{"formula": "intermediate of the gas-phase ligand exchange Rh(MeCp)(chd) + AlH3 → RhH(chd) + AlH2(MeCp)", "case": "singlet, with both the old and the new bonds; chd: 1,3-cyclohexadiene", "xc": "ωB97X-D3(BJ)", "Al-C distance (bond that the reaction forms) [Å]": 2.03, "Al-C Mayer bond order (bond that the reaction forms)": 1.05}
{"formula": "transition state of the gas-phase ligand exchange Rh(CH2CHCHCH2)Cp + AlH3 → RhH(CH2CHCHCH2) + AlH2Cp", "case": "step 1 of 2 along the singlet reaction coordinate", "xc": "ωB97X-D3(BJ)", "Al-C distance (bond that the reaction forms) [Å]": 2.27, "Al-C Mayer bond order (bond that the reaction forms)": 0.48}
{"formula": "the gas-phase reaction Al(CH3CH(CH3)O)(CH3)2 + Si(O)(OSiH3)2 → Al(OSi(CH3)(OSiH3)2)(CH3CH(CH3)O)(CH3)", "case": "second reactant: a molecular model of a silanone, which is an Si=O; surface modeled: silica", "xc": "ωB97X-D3(BJ)", "remark": "the new group bends back onto the metal, which a surface may not allow", "Al-C distance (broken bond, in the product) [Å]": 4.52, "Al-C Mayer bond order (broken bond, in the product)": 0.00, "Al-O distance (new bond in the product) [Å]": 1.71, "Al-O Mayer bond order (new bond in the product)": 1.07, "Si-C distance (new bond in the product) [Å]": 1.84, "Si-C Mayer bond order (new bond in the product)": 1.22}
{"formula": "the gas-phase reaction Al(CH3CH(CH3)O)(CH3)2 + SiH(OSiH3)3 → Al(Si(OSiH3)3)(CH3CH(CH3)O)(CH3) + CH4", "case": "second reactant: a molecular model of a hydride; surface modeled: silica", "xc": "ωB97X-D3(BJ)", "Al-C distance (reacting bond in the first reactant) [Å]": 1.95, "Al-C Mayer bond order (reacting bond in the first reactant)": 1.08, "Hirshfeld charge on the Al in the first reactant [e]": 0.61, "H-Si distance (reacting bond in the second reactant) [Å]": 1.47, "H-Si Mayer bond order (reacting bond in the second reactant)": 0.97}
{"formula": "the transition state of the gas-phase reaction Al(CH3)3 + cyclo[OSiH2OSiH2OSiH2OSiH2] → Al(OSiH2OSiH2OSiH2OSiH2CH3)(CH3)2", "case": "singlet path; second reactant: a molecular model of a siloxane ring of four Si; surface modeled: silica", "xc": "ωB97X-D3(BJ)", "Al-C distance (breaking bond) [Å]": 2.20, "Al-C Mayer bond order (breaking bond)": 0.45, "Si-O distance (breaking bond) [Å]": 1.86, "Si-O Mayer bond order (breaking bond)": 0.62, "Al-O distance (forming bond) [Å]": 1.81, "Al-O Mayer bond order (forming bond)": 0.67}
{"formula": "gas-phase formation of Al(CH3)2I and CH4 from Al(CH3)3 and HI by protonolysis", "xc": "ωB97X-D3(BJ)", "Al-C distance (reacting bond in the first reactant) [Å]": 1.96, "Al-C Mayer bond order (reacting bond in the first reactant)": 1.05, "Hirshfeld charge on the Al in the first reactant [e]": 0.59, "H-I distance (reacting bond in the second reactant) [Å]": 1.61, "H-I Mayer bond order (reacting bond in the second reactant)": 0.99}
{"formula": "AlH(CH3)2 + SiHCl3 → AlH(SiCl3)(CH3) + CH4 (silylation, gas phase)", "xc": "ωB97X-D3(BJ)", "Al-C distance (reacting bond in the first reactant) [Å]": 1.95, "Al-C Mayer bond order (reacting bond in the first reactant)": 1.06, "Hirshfeld charge on the Al in the first reactant [e]": 0.55, "H-Si distance (reacting bond in the second reactant) [Å]": 1.47, "H-Si Mayer bond order (reacting bond in the second reactant)": 0.94}
{"formula": "product complex of the gas-phase ligand exchange RhCp(CO)2 + AlH3 → RhH(CO)2 + AlH2Cp", "case": "multiplicity = 1", "xc": "ωB97X-D3(BJ)", "Al-C distance (bond that the reaction forms) [Å]": 2.12, "Al-C Mayer bond order (bond that the reaction forms)": 1.62}
{"formula": "gaseous AlMe(NH3)⁺", "case": "doublet, cation of: ammine(methyl)aluminium", "xc": "ωB97X-D3(BJ)", "Al-C distance [Å]": 1.939, "Al-N distance [Å]": 2.042, "C-Al-N angle [degrees]": 107}
{"formula": "gaseous AlEt3(NHMe2)", "xc": "PBE0-D3(BJ)", "Al-C distance (centre to ligand) [Å]": 1.990, "Al-N distance (centre to ligand) [Å]": 2.070, "intrinsic atomic orbital charge on the central Al [e]": 1.01, "Bader charge on the central Al [e]": 2.34}
{"formula": "the gas-phase ligand exchange Al(CH3)2Cl + Zn(C2H5)2 → Al(C2H5)(CH3)2 + Zn(C2H5)Cl", "xc": "ωB97X-D3(BJ)", "Al-C distance (new bond in the first product) [Å]": 1.96, "Al-C Mayer bond order (new bond in the first product)": 1.01, "Hirshfeld charge on the Al in the first product [e]": 0.58, "Zn-Cl distance (new bond in the second product) [Å]": 2.11, "Zn-Cl Mayer bond order (new bond in the second product)": 1.02, "Hirshfeld charge on the Zn in the second product [e]": 0.50}
{"formula": "the gas-phase reaction Al(CH3)3 + cyclo[CH2SiH2CH2SiH2] → Al(CH2SiH2CH2SiH2CH3)(CH3)2", "case": "second reactant: a molecular model of a carbosilane ring of two Si; surface modeled: a low-k organosilicate", "xc": "ωB97X-D3(BJ)", "Al-C distance (reacting bond in the first reactant) [Å]": 1.96, "Al-C Mayer bond order (reacting bond in the first reactant)": 1.05, "Hirshfeld charge on the Al in the first reactant [e]": 0.59, "Si-C distance (reacting bond in the second reactant) [Å]": 1.89, "Si-C Mayer bond order (reacting bond in the second reactant)": 1.03, "Hirshfeld charge on the Si at the reaction site in the second reactant [e]": 0.34}